At the HSE level, Ag2Zn2AlGaSe6 (P1) shows a calculated direct band gap of 1.353 eV and a mh* (harmonic average over directions) of 0.837 m₀.